DFT results

tetragonal TiW$_{4}$Si$_{10}$ in I4/mmm, point defect Al$_{\mathrm{Si}}$ (site 5 of 5), 10% Al doping by GGA-PBEsol -> D(E) averaged from about 0.4 eV below to about 0.4 eV above E$_{F}$ 0.296 states/eV per atom
Ta4ZnGaC2 in P-6m2, (11-20) surface, 4.6 Å film by HSE (remark: doubtful) -> D(E) averaged from about 0.2 eV below to about 0.2 eV above E$_{F}$ 0.384 states/eV per atom
orthorhombic Rh$_{3}$AuZn$_{4}$ in Pmmm, point defect Li$_{\mathrm{Zn}}$ (next to 4 Au and 4 Rh), site fraction 1/16 by r2SCAN+rVV10 -> D(E) averaged from about 0.4 eV below to about 0.4 eV above E$_{F}$ 0.356 states/eV per atom
Rh3Pt5 in C2, neutral Pt vacancy (next to 8 Pt and 4 Rh), 32-atom cell by WC -> D(E) averaged from about 0.4 eV below to about 0.4 eV above E$_{F}$ 1.588 states/eV per atom
orthorhombic Ni$_{4}$PdAg$_{3}$ in Fmmm by GGA-PBEsol -> theoretical band-gap energy 0.0 eV
tetragonal VNi$_{2}$Al in P4/mmm, (110) surface, film thickness 5.6 Å by LDA (remark: doubtful: it includes the strain energy of another functional's geometry) -> γ$_{surf}$ 2.4 J m-2
orthorhombic BaTeS$_{3}$ in Pnma, point defect Cs$_{\mathrm{Ba}}$, site fraction 1/8 by GGA-PBEsol -> substitutional energy 3.2 eV
Al4PAsSb2 in Amm2, neutral Al-on-Sb antisite, 48-atom cell by LDA -> net magnetic moment of the simulation cell (spin only) 0.000 μ_B, maximum site-projected spin moment 0.000 μ_B
monoclinic In$_{3}$AlSb$_{4}$ in Pm, point defect In$_{\mathrm{Al}}^{×}$, 32 atoms per supercell, pure elements as reference by LDA (remark: doubtful: it includes the strain energy of another functional's geometry) -> defect formation energy 0.0 eV
tetragonal TiCoGe$_{2}$ in P4/nmm, (100) surface, film thickness 9.2 Å by optPBE-vdW -> vacuum work function 4.6 eV
Sb3Se4 in R-3m, sheet, 1 layer by r2SCAN+D3(BJ) -> D(E) averaged from about 0.2 eV below to about 0.2 eV above E$_{F}$ 0.385 states/eV per atom
monoclinic Li$_{2}$In$_{4}$Bi$_{2}$SeS$_{3}$ in C2 by GGA-PBEsol -> ΔE$_{f}$ -0.5 eV atom⁻¹
quaternary Heusler MnRhCoSn by HSE -> D(E) averaged from about 0.2 eV below to about 0.2 eV above E$_{F}$ 0.286 states/eV per atom, spin polarisation of the electronic states near the Fermi level 12.64 %, maximum site-projected spin moment 4.029 μ_B
Y3CoAl3Sn2 in P-62m, (10-10) surface, 6.2 Å film by r²SCAN -> mean distance to the closest neighbouring atom 2.741 Å, geometric slab thickness excluding atomic radii 4.676 Å, shortest interatomic contact 2.581 Å
trigonal Ti$_{7}$RhAl$_{4}$C$_{4}$ in P-3m1, intermediate pair by r²SCAN -> d$_{min}$(Rh–Rh) 4.517 Å
Mg3LaRh8 in Cm, neutral Rh vacancy (site 2 of 4), 36-atom cell, from the pure elements by r²SCAN -> defect formation energy 1.3 eV
SrPdZnGa in R3m, neutral Pd vacancy, 32-atom cell by r²SCAN -> D(E) averaged from about 0.4 eV below to about 0.4 eV above E$_{F}$ 0.457 states/eV per atom
monoclinic MgPbBr$_{4}$ in P2/m by r2SCAN+rVV10 -> cell volume per atom 31 Å^3/atom
Al6As5Sb in Pmm2 by r²SCAN -> a-axis lattice constant 4.074 Å, unit-cell edge length b 12.24 Å, cell length c 5.749 Å
orthorhombic GaInAs$_{2}$ in Pmc2$_{1}$ by GGA-PBEsol -> cell volume per atom 25 Å^3/atom
rhombohedral CuS$_{2}$ (copper disulfide) in R-3m, (10-10) surface, film thickness 8.4 Å by PET-OMAD-S (machine-learned potential) (remark: doubtful: the cells may differ in a second way, such as a distortion that only some of them made, so their differences needn't come from the stated change) -> γ$_{surf}$ 0.4 J m-2
rhombohedral MgNiO$_{3}$ in R-3, point defect H$_{\mathrm{i}}^{×}$, 40-atom simulation cell by HSE -> theoretical largest energy gap near the Fermi level 2.530 eV, theoretical occupied-unoccupied gap 2.530 eV, net magnetic moment of the simulation cell (spin only) 1 μ_B, maximum site-projected spin moment 0.881 μ_B
rhombohedral LaRh$_{2}$CoGa$_{4}$ in R-3m by SevenNet-0 (machine-learned potential) -> cell volume per atom 17 Å^3/atom
tetragonal IrRh$_{4}$Al$_{5}$ in P4/mmm, (101) surface, film thickness 11.7 Å by TASK -> vacuum work function 3.2 eV